crystal  space group  system  functional  remark  result
non-crystalline In–Ga–Zn oxide with [In]:[Ga]:[Zn] = 1:1:2  -  O atom (bonded to 1 In and 2 Zn; 3.42 Å from the defect) at interstitial H (charge +1; as a hydroxyl; nearest metals Zn at 2.5 Å, Zn at 2.6 Å, In at 2.7 Å, In at 2.8 Å and Ga at 2.9 Å)  HSE06 on r²SCAN geometries  such values missed their lab check; a learned potential made the glass; includes a lasting rearrangement of the glass  ¹⁷O quadrupolar coupling constant C_Q -2.51 MHz
non-crystalline In–Ga–Zn oxide with [In]:[Ga]:[Zn] = 1:3:2  -  O atom (bonded to 1 In and 2 Ga; 3.04 Å from the defect) at an O vacancy holding one H (charge +1; as H on metal; the missing O was bonded to 3 Ga and 1 Zn; nearest metals Ga at 1.8 Å, Ga at 2.2 Å, Ga at 2.3 Å, Zn at 2.3 Å and Ga at 2.9 Å)  LAK on r²SCAN geometries  such values missed their lab check; a learned potential made the glass  ¹⁷O quadrupolar coupling constant C_Q 3.87 MHz
a-GaZnO (Ga:Zn = 1:5)  -  O atom (neighbours Ga at 1.85 Å (which has 3 O), Zn at 1.96 Å (4 O), Zn at 2.02 Å (4 O); 2.94 Å from the defect) at an O vacancy (charge +1; the missing O was bonded to 1 Ga and 2 Zn; nearest metals Ga at 1.7 Å, Zn at 1.9 Å, Zn at 2.3 Å, Zn at 3.3 Å and Zn at 3.6 Å)  HSE06 on r²SCAN geometries  a learned potential made the glass; the structure isn't a minimum in HSE06; this form is never the stable one in HSE06  l = 0 component of the spin population in the atom's PAW augmentation sphere 0.005 electrons; l = 1 projected spin population in the atom's PAW augmentation sphere 0.049 electrons
an interstitial H2 molecule in amorphous In-Zn oxide (In:Zn = 1:3)  -  Fermi level at the conduction band minimum, against H2 gas  DFT-r2SCAN  a learned potential made the glass; not checked against measurements  standard deviation σ of the defect formation energy over sites neighbouring voids for intact H2 in the 0 charge state 0.21 eV
wurtzite GaN  -  H–vacancy defect pair (H(i)–V(N)), charge 0, atom: Ga with 3 N at 1.97 to 2.06 Å and 1 Ga at 2.70 Å, 1.8 Å from the defect  DFT-r2SCAN  the vacancy's electrons may be shared out unevenly  ground-state partial charge on gallium from Bader analysis 1.07 e; Bader charge difference Δq of Ga (defective minus pristine crystal) -0.54 e
short-circuited Cu(111)/HfO2(111)/Cu(111) capacitor with the film in the ferroelectric Pca2_1 phase  -  6 cation planes thick, fcc Cu strained to fit the film, abrupt single-domain model, polarization counted from cubic fluorite, planes counted from the interface that the polarization points away from  r²SCAN+rVV10  not checked against measurements; the electrode is strained by up to 6.2%; an electrode reconstructed  layer-resolved density of states at EF for cation layer 1 0.044 per eV per cation; layer-resolved density of states at EF for cation layer 2 0.0023 per eV per cation; layer-resolved density of states at EF for cation layer 3 0.00013 per eV per cation; layer-resolved density of states at EF for cation layer 4 0.00024 per eV per cation; layer-resolved density of states at EF for cation layer 5 0.0041 per eV per cation; layer-resolved density of states at EF for cation layer 6 0.086 per eV per cation
elementary step Ni(CO)4* → Ni(CO)3* + CO* on the Ni/Si termination of NiSi(111) in the presence of 2.6 preadsorbed Si atoms/nm²  -  1.16 nm² cell  RPBE//rev-vdW-DF2  only an estimate, as no saddle converged; the reactant is unbound in this method, so this means little  Ea from the adsorbed reactant 1.13 eV
the gas-phase dissociative ionization e⁻ + Ni(vtms)(CO)2 → Ni(vtms)(CO) + CO⁺ + 2 e⁻  -  vtms: vinyltrimethylsilane  B2GP-PLYP-D3(BJ)//ωB97X-D3(BJ)  not checked against measurements  thermochemical threshold at 0 K 15.77 eV
Mo  Im-3m  in shear on (123) along [11-1], other stresses relaxed  DFT-r2SCAN  -  d_min(Mo–Mo) at peak stress (neighbor pairs of the unstrained lattice) 2.65 angstrom; maximum Mo-Mo distance at maximum stress among pairs that are neighbors at zero strain 3.43 angstrom
diamond cubic Si  Fd-3m  As on Si's site next to Pt on Si's site, charge -1, spin 1, about C3v symmetry, nucleus: Si with 4 Si at 2.36 to 2.37 Å, 3.8 Å from the atom with the most spin, mean of 6 alike  r²SCAN on HSE06 geometries  the ground state is unsure; sensitive to the k-mesh  Voronoi spin population of the atom 0.043 electrons
amorphous InGaZnO4 generated with a cooling rate of 270 K/ps  -  Ga atom (bonded to 4 O at 1.80 to 1.92 Å) (the lower in coupling of 2 such), defect-free, quenched sample 2  HSE06 on r²SCAN geometries  such values missed their lab check; a learned potential made the glass  ⁷¹Ga C_Q -22.1 MHz
monoclinic HfO2  -  Pd dopant on a Hf site (PdHf), charge -2, atom: O with 1 Pd at 1.97 Å and 2 Hf at 1.99 to 2.12 Å, 2.0 Å from the defect  PBEsol ΔSCF on r²SCAN geometries  such values missed their lab check  O 1s BE shift referenced to the same crystallographic site in the pristine host -0.48 eV; O 1s core-level binding energy shift relative to the average over O sites in the perfect crystal -0.71 eV
missing oxygen atom in amorphous In-Ga-Zn oxide with In, Ga and Zn in the atomic ratio 3:2:1  -  mean over samples  DD-PBE0  a learned potential made the glass; not checked against measurements  macroscopic migration barrier, highest saddle on the easiest long-range path minus deepest-site energy, q = +2 1.41 eV
gas-phase reaction GaCpCl2 → GaCl2 + Cp  -  -  a collision-limit estimate on ωB97M(2)//PBE0-D3(BJ)  not checked against measurements  log10 of an upper bound on the high-pressure rate constant in s⁻¹ at 200 °C -9.7; log10 of an upper bound on the high-pressure rate constant in s⁻¹ at 300 °C -4.6; log10 of an upper bound on the high-pressure rate constant in s⁻¹ at 400 °C -1.0
reactant complex of the gas-phase abstraction Ir(acac)(CO)2 + CH3 → Ir(CH3C(O)CHC(CH2)O)(CO)2 + CH4  -  doublet; acac: acetylacetonate  PW6B95-D3(BJ)//ωB97X-D3(BJ)  not checked against measurements  enthalpy at 298 K with respect to the infinitely separated reactants -4.7 kJ/mol
m-ZrO2(-111) hydroxylated with 4.5 bridging OH nm⁻²  -  reaction Mo(PhEt)2 → Mo(PhEt)* + PhEt (Mo(PhEt)2 = bis(ethylbenzene)molybdenum), 1.33 nm² cell, gas at 10 Pa  transition-state theory on r²SCAN+rVV10  this method missed its lab check on sticking probabilities; a higher saddle may lie on the way; a lower path may exist; an upper limit  Arrhenius Ea of the reaction from the adsorbed state at 250 °C 1.76 eV; log10 of the first-order pre-exponential factor for reaction of the adsorbed species in s⁻¹ at 250 °C 13.7; log10 of the first-order rate constant for reaction of the adsorbed species, in s⁻¹, at 250 °C -3.3; log10 of the fraction of impinging molecules that react at 250 °C -11.5